Hf2Co3NiSi4 in P-4m2 was studied in PET-OMat-S (machine-learned potential), where its VRH shear modulus G equals 89.46 GPa, its Young's modulus E in the Hill approximation equals 230.6 GPa, its C11 equals 272.0 GPa, its C12 equals 130.6 GPa, its C13 equals 135.2 GPa and its C33 equals 291.6 GPa.